When gaseous BiCl (name: bismuth monochloride) is calculated with ωB97X-D3(BJ), the Bi-Cl distance is 2.420 Å.

We ran PBE0-D3(BJ) on gaseous BiCl2(OSiMe3) and found that its Bi-Cl distance (centre to ligand) is 2.445 Å, its Bi-O distance (centre to ligand) is 2.010 Å, its intrinsic atomic orbital charge on the central Bi is 1.28 e and its Bader charge on the central Bi is 1.69 e.

We ran ωB97X-D3(BJ) on gaseous BiCl2 (name: bismuth dichloride) and found that its Bi-Cl distance (center to ligand) is 2.414 Å and its Cl-Bi-Cl angle is 98 degrees.

We ran PBE0-D3(BJ) on gaseous BiCl2(OtBu) and found that its Bi-Cl distance (centre to ligand) is 2.446 Å, its Bi-O distance (centre to ligand) is 2.020 Å, its intrinsic atomic orbital charge on the central Bi is 1.26 e and its Bader charge on the central Bi is 1.66 e.